[r2SCAN+D3(BJ)-ATM] orthorhombic MgP₂ (space group Pna2₁) (remark: doubtful: it includes the strain energy of another functional's geometry): ΔEf = -0.5 eV atom⁻¹
[r²SCAN] Al2CF2 (space group P-3m1): ΔEf = -1.9 eV atom⁻¹